| Compound | Space group | System | Method | Remark | Result |
|---|---|---|---|---|---|
| VCo4Zn3 | I4/mmm, tetragonal | - | r2SCAN + SOC | - | magnetic anisotropy energy density 1.02 MJ/m³; magnetic anisotropy energy (MAE) 0.15 meV per magnetic atom |
| zinc-blende InP | F-43m | interstitial P | DFT-HSE06 | - | trap level E_t − E_v (3+/2+) 0.18 eV; trap depth E_c − E_t (3+/2+) 1.24 eV; trap level E_t − E_v (2+/+) 0.22 eV; trap depth E_c − E_t (2+/+) 1.19 eV; trap level E_t − E_v (+/0) 0.73 eV; trap depth E_c − E_t (+/0) 0.69 eV |
| RuTa2O7F | Cmmm, orthorhombic | - | r2SCAN + SOC | - | magnetic anisotropy energy density 0.23 MJ/m³; magnetic anisotropy energy (MAE) 0.19 meV per magnetic atom |
| NbMoCo6 | P-6m2, hexagonal | - | r2SCAN + SOC | - | magnetic anisotropy energy density -0.34 MJ/m³; magnetic anisotropy energy (MAE) -0.033 meV per magnetic atom |
| Ba6IrPd2Au | R3, rhombohedral | - | DFT-r2SCAN | - | electric field gradient V_zz at Ir -3.95 ×10²¹ V/m²; η_Q(Ir) 0.00; absolute value of eQV_zz/h at the iridium nucleus 77.9 MHz; highest zero-field quadrupole resonance frequency of the Ir nuclei 39.0 MHz; electric field gradient V_zz at Au -8.03 ×10²¹ V/m²; η_Q(Au) 0.00 |
| amorphous O66.67Hf16.67Si16.67 | - | Ag(i) center, site-averaged | DFT-HSE06 | this method failed its lab check; a learned potential made the glass | effective Hubbard correlation energy U of the defect in the 0 charge state -0.51 eV |
| MnRuAs2 | Pmn21 | - | r2SCAN + SOC | - | orbital magnetic moment of manganese with spins along c 0.028 Bohr magnetons; orbital magnetic moment of manganese with spins along the a axis 0.032 Bohr magnetons |
| Sr2P | R-3m, rhombohedral | - | r2SCAN+rVV10 | - | η_Q(Sr) 0.00; η_Q(P) 0.00 |
| Ba4Rh | P2/m | - | r2SCAN+rVV10 | - | ħω_p 2.63 eV; v_F,rms 4.15 ×10⁵ m/s; ρ_0 × λ 30.6 ×10⁻¹⁶ Ω m²; plasma frequency along the direction where it is lowest 2.43 eV; plasma frequency along the direction where it is highest 2.77 eV; figure of merit ρλ along the optimal transport axis 28.0 ×10⁻¹⁶ Ω m² |
| Ag2CdGeTe3Se | Cm, monoclinic | - | r2SCAN+rVV10 | - | rms displacement of Ag along the a axis at 298 K 0.204 Å; b-axis RMS displacement of Ag at 298 K 0.206 Å; root-mean-square displacement of silver along the c axis at 298 K 0.213 Å; rms displacement of Cd along the a axis at 298 K 0.159 Å; b-axis RMS displacement of Cd at 298 K 0.156 Å; root-mean-square displacement of cadmium along the c axis at 298 K 0.175 Å |
| YGe3(010)/GaSb(100) junction | - | - | r2SCAN+rVV10 | this method failed a lab check: work of separation | work of separation W_sep 1.84 J m-2 |
| Mg2In8Ga | P4/mmm | - | DFT-r2SCAN | - | energy above the ground-state hull 48 meV per atom |
| SnSiP3 | Pnma, orthorhombic | mobile holes (h⁺) | HSE06 + SOC | - | Seebeck coefficient S at T = 900 K and doping concentration 1e+18 cm⁻³ -1 μV/K; Seebeck coefficient S at T = 900 K and doping concentration 1e+19 cm⁻³ -1 μV/K; Seebeck coefficient S at T = 900 K and doping concentration 1e+21 cm⁻³ -7 μV/K |
| BiO2 | C2/c | (20-1) surface, ending in half a plane of Bi over 2 O, from the bulk band edges | DFT-r2SCAN | - | E_vac − E_CBM 3.8 eV |
| Co6NiRh | Amm2, orthorhombic | - | r2SCAN + SOC | - | magnetic anisotropy energy density 0.091 MJ/m³; magnetic anisotropy energy (MAE) 0.0073 meV per magnetic atom |
| Rh6AuGa5 | Cmmm | 197Au Mössbauer spectrum | DFT-r2SCAN | - | ΔE_Q(Au) -0.15 mm/s |
| Y3Co2Au | P4/mmm, tetragonal | - | DFT-r2SCAN | - | electric field gradient V_zz at Au -20.4 ×10²¹ V/m²; η_Q(Au) 0.00 |
| La2Co3Sn | R-3m, rhombohedral | - | r2SCAN + SOC | - | orbital magnetic moment of lanthanum with spins along the a axis -0.023 Bohr magnetons |
| pyrite platinum diphosphide | - | H(i) center | DFT-HSE06 | - | trap level E_t − E_v (+/-) 0.90 eV; trap depth E_c − E_t (+/-) 0.78 eV |
| YIrGe2 | Immm, orthorhombic | - | r2SCAN + SOC | The undoped crystal's own electrons and holes change the coefficient by 10 μV/K or more up to 10²¹ per cm³ at 300 K, up to 10²¹ at 600 K and up to 10²¹ at 900 K, and the second set's often at heavier doping and lower temperature too. Those values, of which some even have their sign reversed, hang on the overlap, and on giving electrons and holes the same relaxation time. HSE06 gives these bands no gap | intrinsic Seebeck coefficient at room temperature with DOS scattering -9 μV/K |
| AgGaGeO4 | I-4, tetragonal | - | DFT-r2SCAN | - | root-mean-square displacement of silver along the c axis at 298 K 0.169 Å; root-mean-square displacement of silver perpendicular to the c axis at 298 K 0.120 Å; root-mean-square displacement of gallium along the c axis at 298 K 0.097 Å; root-mean-square displacement of gallium perpendicular to the c axis at 298 K 0.086 Å; root-mean-square displacement of germanium along the c axis at 298 K 0.091 Å; root-mean-square displacement of germanium perpendicular to the c axis at 298 K 0.088 Å |
| La3CuO2S3 | Pnma, orthorhombic | using the r²SCAN-relaxed structure | G0W0 and the Wannier-Mott model, for the lowest exciton, which may be dark or indirect | with the binding by the Wannier–Mott model | calculated optical (excitonic) gap 1.92 eV |
| amorphous Fe57B30Hf13 | - | - | DFT-r2SCAN | a learned potential made the glass; the density missed its lab check | mean coordination by solid-angle shells 11.670; mean bond length by solid-angle shells 2.489 Å |
| Li4MnI6F | F-43m, cubic | - | DFT-r2SCAN | - | spin-wave stiffness 417 meV Å²; exchange stiffness parameter 1.7 pJ/m |
| MgIr2O6 | P4_2/mnm, tetragonal | - | DFT-r2SCAN | - | absolute value of eQV_zz/h at the iridium nucleus 374 MHz; highest zero-field quadrupole resonance frequency of the Ir nuclei 211 MHz |
| Na2LiHgCl5 | Cmc2_1, orthorhombic | - | r2SCAN+rVV10 | - | absolute value of eQV_zz/h at the mercury nucleus 99.3 MHz; highest zero-field quadrupole resonance frequency of the Hg nuclei 50.1 MHz |
| LiNiCl4 | P-1, triclinic | - | r2SCAN+U+rVV10 shifted to the HSE06 gap | - | optical absorption coefficient for vertical transitions at a wavelength of 589 nm 28 per μm |
| YNiIn | P-62m, hexagonal | - | DFT-r2SCAN | - | lowest plasmon energy ħω_pl 13.05 eV; hyperbolic bandwidth 0.00 eV |
| ScAgAu2Zn2 | P-3m1, trigonal | - | DFT-r2SCAN | - | electric field gradient V_zz at Au 19.0 ×10²¹ V/m²; η_Q(Au) 0.00; absolute value of eQV_zz/h at the gold nucleus 251 MHz; highest zero-field quadrupole resonance frequency of the Au nuclei 125 MHz |
| MnNi6As | P4/mmm, tetragonal | - | r2SCAN + SOC | - | orbital magnetic moment of manganese with spins along c 0.016 Bohr magnetons; orbital magnetic moment of manganese with spins along the a axis 0.016 Bohr magnetons |
| Ti3Ni2IrGa3 | P-62m | 193Ir Mössbauer spectrum | DFT-r2SCAN | - | ΔE_Q(Ir) 4.59 mm/s; electric field gradient V_zz at Ir 29.8 ×10²¹ V/m²; η_Q(Ir) 0.00 |
| disilicon dinitride oxide | Cmc2_1, orthorhombic | (C(N)–O(N)) defect complex | DFT-HSE06 | C_N–O_N(0) is lower with its parts further apart | binding energy for (C(N)-O(N))⁰ formed from C(N)⁻ + O(N)⁺ (energy cost of separating the pair) 0.95 eV |